Calculated properties

* orthorhombic CsAuSi (cesium gold silicide) (space group Immm, orthorhombic): phonons alone in r2SCAN, at 300 K electron mean free path λ at 300 K (r2SCAN) 8.0 nm
* tetragonal LiNiH2 (lithium nickel hydride) (space group P4/mmm, tetragonal): phonons alone in r2SCAN, at 300 K electron mean free path λ at 300 K (r2SCAN) 23.0 nm
* cubic intermetallic LiHf2Re (space group Fm-3m, cubic): phonons alone in r2SCAN, at 300 K electron mean free path λ at 300 K (r2SCAN) 5.4 nm
* CsCl-type FeSi: phonons alone in r2SCAN, at 300 K electron mean free path λ at 300 K (r2SCAN) 68.7 nm